First-principles data

Within r2SCAN meta-GGA, a pair made of O in an interstitial position and substitutional Sc on the Si site (O<sub>i</sub>–Sc<sub>Si</sub>) in 4H-SiC (4H host, defect of charge -3 at the Si site having 4 C atoms between 1.88 and 1.89 Å away) (remark: such values missed their lab check) is found to have an initial-state contribution to the Si 2p XPS binding-energy shift from the pristine crystal, averaged over 2 atoms 3.3 Å from the defect centre of -1.27 eV, a C 1s binding energy shift relative to defect-free bulk in the initial-state approximation (single atom 3.5 Å from the defect centre) of -0.79 eV, a Si 2p binding energy shift relative to defect-free bulk in the initial-state approximation (single atom 3.9 Å from the defect centre) of -1.06 eV and a C 1s binding energy shift relative to defect-free bulk in the initial-state approximation (single atom 4.1 Å from the defect centre) of -1.29 eV.